First-principles data

| Compound | Symmetry | Case | Functional | Remark | Result |
|---|---|---|---|---|---|
| gaseous [AlBr3]2 | - | name: aluminium tribromide dimer | binary-encounter-Bethe (BEB) theory on G0W0 levels//ωB97X-D3(BJ) | not checked against measurements | electron-impact ionization rate coefficient (Maxwellian electrons, kT = 2 eV) 7.5e-16 m³/s; electron-impact ionization rate coefficient (Maxwellian electrons, kT = 3 eV) 6.8e-15 m³/s; electron-impact ionization rate coefficient (Maxwellian electrons, kT = 5 eV) 4.6e-14 m³/s; electron-impact ionization rate coefficient (Maxwellian electrons, kT = 10 eV) 2.3e-13 m³/s |
| amorphous ternary oxide containing indium and zinc in a mole ratio of 5 to 1 | - | O atom (bonded to 3 In and 1 Zn at 2.04 to 2.24 Å), defect-free quenched configuration #5 | r2SCAN with semicore states | such values missed their lab check; a learned potential made the glass | quadrupole coupling C_Q of ¹⁷O 3.22 MHz |
| alpha-quartz germanium dioxide | - | B_Ge, charge -1, C2 symmetry, local vibrational mode: the 4th highest of 4, mostly of atoms other than the defect's B, in a phonon gap | DFT (r2SCAN) | its lab check passed, but had no case like this | harmonic wavenumber 428 cm-1; harmonic wavenumber (¹⁰B in place of ¹¹B at the defect's B) 429 cm-1 |
| hexagonal La2O3 | P-3m1 | Sr on La's site next to interstitial H, charge -1, spin 1/2, about Cs symmetry, nucleus: Sr with 7 O at 2.44 to 2.87 Å and 1 H at 2.71 Å, part of the defect, 2.71 Å from the atom with the most spin | PBEsol on HSE06 geometries | this charge is never the stable one | quadrupole coupling eQVzz/h of ⁸⁷Sr 49.1 MHz; net spin on the atom (in its Voronoi cell) -0.001 electrons |